MgHfAs2 (R-3m)
functional: r²SCAN
DOS near EF (about ±0.2 eV): 0.144 states/eV per atom

NiPtFe, film with its surfaces parallel to the (100) planes, ca. 8 Å thick, in the ordered crystal's own setting, outermost Fe sites occupied by Co
functional: GGA-PBEsol
DOS near EF (about ±0.2 eV): 1.123 states/eV per atom
spin polarization P close to the Fermi level: -68.25 %
largest atomic spin magnetic moment: 2.966 μB

Ag₂Sr₂Ge (C2/c, #15), (100) surface plane, film thickness 9.8 Å
functional: GGA-PBEsol
DOS near EF (about ±0.2 eV): 0.480 states/eV per atom

Au5Cu, (100) film, about 10 Å thick
functional: BEEF-vdW
remark: doubtful
DOS near EF (about ±0.2 eV): 0.333 states/eV per atom

Rh₂MnSb (I4/mmm, #139)
functional: BLYP
DOS near EF (about ±0.2 eV): 0.395 states/eV per atom
mean carrier speed at the Fermi energy: 5.087 10⁵ m/s
spin polarization P close to the Fermi level: -1.40 %
largest atomic spin magnetic moment: 3.605 μB

Ni2AuAgSn4 (C2/m), (010) surface, 8.2 Å film
functional: HSE
DOS near EF (about ±0.2 eV): 0.492 states/eV per atom

Al₄MgSr (P6/mmm, #191), (101̄0) surface plane, film thickness 4.0 Å
functional: HSE
remark: doubtful
DOS near EF (about ±0.2 eV): 0.271 states/eV per atom

Ti2IrSi2 (P4/mbm), (100) surface, 6.1 Å film
functional: N12
DOS near EF (about ±0.2 eV): 0.719 states/eV per atom

TaBa₂O₄ (I4/mmm, #139)
functional: HISS
DOS near EF (about ±0.2 eV): 0.244 states/eV per atom

AgAu₂Nb, film with its surfaces parallel to the (110) planes, approximately 8 Å thick, with Zn on the outermost Ag sites
functional: SOGGA
remark: doubtful
DOS near EF (about ±0.2 eV): 0.829 states/eV per atom

Cu₂BaSi (P6₃/mmc, #194), (101̄0) surface plane, film thickness 7.2 Å
functional: r²SCAN
remark: doubtful
DOS near EF (about ±0.2 eV): 0.272 states/eV per atom

GaMn₄Hf₅ (P4/mmm, #123), (110) surface plane, film thickness 8.9 Å
functional: HISS
DOS near EF (about ±0.2 eV): 0.442 states/eV per atom
spin polarization P close to the Fermi level: -24.59 %
largest atomic spin magnetic moment: 4.152 μB